Formula	Space group	System	Method	Remark	Result
diamond cubic Si	#227	boron interstitial defect, charge +1, defect conc. 1E20 cm-3, w/o free-carrier scattering	r2SCAN + T-matrix and Boltzmann transport	this method missed its lab check on dopants that give free carriers	mean phonon-defect scattering rate τ⁻¹ at 1 THz from the force-constant perturbation VK alone 0.0097 ns⁻¹; mean phonon-defect scattering rate τ⁻¹ at 1.5 THz from the force-constant perturbation VK alone 0.067 ns⁻¹; mean phonon-defect scattering rate τ⁻¹ at 2 THz from the force-constant perturbation VK alone 0.29 ns⁻¹; mean phonon-defect scattering rate τ⁻¹ at 3 THz from the force-constant perturbation VK alone 4.0 ns⁻¹; mean phonon-defect scattering rate τ⁻¹ at 4 THz from the force-constant perturbation VK alone 42 ns⁻¹; mean phonon-defect scattering rate τ⁻¹ at 6 THz from the force-constant perturbation VK alone 140 ns⁻¹
InGaZnO4 with an amorphous structure	-	O atom (bonded to 2 Ga and 1 Zn; 3.49 Å from the defect) at an O vacancy (charge +2; the missing O was bonded to 1 Ga and 2 Zn; nearest metals Zn at 2.0 Å, Zn at 2.0 Å, Ga at 2.6 Å, Ga at 2.9 Å and In at 3.7 Å)	DFT (r2SCAN)	not checked against measurements; a learned potential made the glass; includes a lasting rearrangement of the glass; without the cell's charged background, about 0.2 eV higher per unit of positive charge; with the core hole its sign may differ	initial-state O 1s binding energy relative to the average for oxygen in the defect-free film 0.03 eV; initial-state O 1s core-level shift (CLS) from the same atom's binding energy in the pristine structure 0.18 eV
acetic acid adsorbed on bare CoSi2(111), ending in a Si-Co-Si trilayer	-	coverage 0.91 per nm², reacted: split into C2H3O (on Co and Si) and OH (on Si), 1 C-O bond opened	rev-vdW-DF2	not checked against measurements; other products may be lower	reactive adsorption energy from the gas (negative if exothermic) -1.55 eV
hydroxylated α-cristobalite SiO2(101) (single silanols, 4.9 OH/nm²)	-	band of the bend of CH bonded to two C (the 4th highest in wavenumber of 7 such; 2 modes per cell) at the reacting site after the step O-H* + SiPh(OMe)3 → O-SiPh(OMe)2* + MeOH, 1.6 nm² per periodic cell	DFT (PBEsol)	not checked against measurements; the product may have lower forms; rough, from few k-points	sum of the two in-plane components of the infrared intensity per cell 0.2 km/mol
Al5Mo	R-3c	0.2 at.% excess Mo	r2SCAN + transition-state theory with r2SCAN vibrations	this method missed its lab check on diffusion in compounds; a lower path may exist	local Arrhenius slope −kB ∂ln D/∂(1/T) at 300 °C for net-transport, non-tracer D of Mo along c 2.69 eV; log10 D_Mo (cm²/s) at 100 °C, ∥ c, net transport, not tracer -39.8; log10 D_Mo (cm²/s) at 300 °C, ∥ c, net transport, not tracer -27.1; log10 D_Mo (cm²/s) at 400 °C, ∥ c, net transport, not tracer -23.5; D0 of Mo for net transport (not tracer), ∥ c 0.0004 cm²/s; activation volume ΔV* of the net-transport diffusion coefficient of Mo along c (not the tracer coefficient) 0.71 atomic volumes
CHCC* dissociation into CH* and C2* on Cu(111)	-	-	rev-vdW-DF2	this method missed its lab check	forward barrier Ea,fwd, referenced to the adsorbed reactant 1.77 eV
silicon-rich amorphous SiN:H containing 13 at.% hydrogen (modeled as Si52N56H16)	-	reaction Si-Si + H2O → Si-OH + H-Si of one molecule with one Si-Si bond, at one 2.37 Å bond picked for a low product, with the attacked Si bonded to 3 N and 1 Si, and the leaving Si to 3 N and 1 Si at angles of 98°, 98° and 117° to the bond	rev-vdW-DF2 on r2SCAN+rVV10 geometries	not checked against measurements; the glass is a bond-switching model	E(pre-reaction complex) − E(empty glass) − E(free molecule) 0.54 eV
the reaction Pt(CH3)2(cod)(g) + 2 SiH2Cl2(g) → PtSi(s) + CH2CHCCH(g) + SiCl2(g) + 2 C2H2(g) + 3 H2(g) + 2 CH3(g) + 2 HCl(g)	-	cod: 1,5-cyclooctadiene	rev-vdW-DF2	this method missed its lab check, putting depositions too far uphill	electronic reaction energy ΔEr 12.39 eV; free energy change of the reaction at 200 °C, 1 bar of each gas 5.41 eV; free energy change of the reaction at 300 °C, 1 bar of each gas 4.17 eV; free energy change of the reaction at 400 °C, 1 bar of each gas 2.93 eV
thermal ALD of Mo on Mo(110) using Mo(C6H6)2 and N2H4	-	doses: 10 Pa for 2 s then 100 Pa for 10 s, with 5 s purges	a mean-field microkinetic model on r2SCAN+rVV10//rev-vdW-DF2 (worse than guessing on published processes)	this model missed its lab check; the model has no sink for the precursor's carbon, so any that stays limits growth; saturation is unsure, as dense layers rebuild the surface; no growth of Mo, with solid MoN favoured; that may be false, as this functional puts deposition too far uphill; not yet steady; the lack of growth may be false, as a ligand can't leave in the model	net per-cycle Mo growth at 100 °C 0.00 atoms/nm²
second transition state in the aqueous cleavage of the Si-O bond of SiF3-OB(OH)2 (a cluster model of borosilicate glass) by HF	-	3 further explicit waters, etchant at 1 mol/L, associative path; at this point: Si-O forms and H transfer	B3LYP-D4/C-PCM	-	Si(central)–O(leaving) bond length 1.697 Å; imag. freq. (abs. value) 53 1/cm; incipient Si–O bond length 2.351 Å; angle between the forming bond and the leaving-group bond 81 degrees
the reaction (Cp)* → cyclo[CCHCHCHCH]* + H* on Rh(111) precovered with 3.0 I per nm²	-	1.01 nm² cell	RPBE//rev-vdW-DF2	not checked against measurements	ΔE_rxn (species adsorbed separately) 0.79 eV
aqueous conversion of [MoCl(OH)5]²⁻ (octahedral, triplet) to [MoOCl(OH)3]²⁻ (trigonal bipyramidal, singlet)	-	mass-balanced with liquid-phase water	ωB97M-V/SMD//B3LYP-D4 with no outer waters	not checked against measurements	standard ΔG at 25 °C 7.8 kJ/mol
amorphous Al2O3 with 7.2 OH per nm²	-	reaction [C2H3O2]* + Hf(NMe2)4 → NMe2* + [C2H3O2]Hf(NMe2)3* (Hf(NMe2)4 = tetrakis(dimethylamido)hafnium) at a full inhibitor layer of acetic acid (bound by AcOH + OH* → C2H3O2* + H2O; 5.4 per nm²), less one molecule per cell,, 1.11 nm² cell, gas at 10 Pa	transition-state theory on HSE06-D3(BJ)//r2SCAN+rVV10	not checked against measurements; in the adsorbed product the ligand only bridges to the surface; one patch of a glass that a learned potential made; the reference layer relaxed to a lower form; the slab has a lower form; with estimated vibrations	log kb (base 10, backward reaction, s⁻¹) at 250 °C -1.6
single Pd atom on suspended single-layer 1T-PtS2 with one V_S in the top face	-	-	r2SCAN+rVV10	not checked against measurements	Ea for penetration of the sheet from above, from the landing site 3.77 eV; through-sheet diffusion barrier from below, starting at the landing site 2.08 eV
amorphous-phase Al2SiO5	-	reaction Si-O + NH3 → Si-NH2 + H-O of one molecule with one Si-O bond, one typical scissile bond of 1.61 Å, first coordination shell of the attacked Si: 4 O, of the leaving O: 1 Si and 1 Al subtending 150°	transition-state theory on r2SCAN+rVV10	not checked against measurements; a learned potential made the glass; other bonds change too; may be several orders of magnitude too high; the search is unsure in glasses with a metal; the highest of 2 saddles; the attacked bond doesn't fully break; a higher saddle may lie on the way; no tunnelling or back reaction	base-10 logarithm of the per-bond reaction rate in s⁻¹ under equilibrium with the gas phase (p = 1 bar, T = 25 °C) -38.8
a free-standing (110) film of 4 cation layers cut from tetragonal (P42/nmc) HfO2	-	indexed on a 3.6 × 3.6 × 5.2 Å cell, with 2 H2O taken up on each face per 26 Å² cell	PBEsol on r2SCAN+rVV10 geometries	not checked against measurements	energy measured from the monoclinic (P21/c) bulk and a reservoir of free H2O at 0 K 1.6 meV per cation; polymorph energy of the bulk from which the slab was cut, measured from the monoclinic (P21/c) bulk 134.8 meV per cation